First-principles data

formula; symmetry; system; theory; remark; result
AlN; -; complex formed by Hf replacing Al and Zr replacing Al, charge 0, spin 1, about Cs symmetry, nucleus: Al with 4 N at 1.86 to 1.90 Å, 3.2 Å from the atom with the most spin, mean of 2 alike; PBEsol on HSE06 geometries; "the ground state is unsure; the sign means little, as η is near 1"; quadrupole coupling constant C_Q(²⁷Al) 2.31 MHz
α-Al2O3; R-3c, #167; Bi replacing Al, charge +1, spin 1/2, about C3 symmetry, nucleus: Al with 6 O at 1.84 to 2.01 Å, 2.93 Å from the atom with the most spin; PBEsol on HSE06 geometries; -; "quadrupole coupling constant C_Q(²⁷Al) 3.78 MHz; spin-up minus spin-down electron count in the atom's Voronoi cell -0.001 electrons"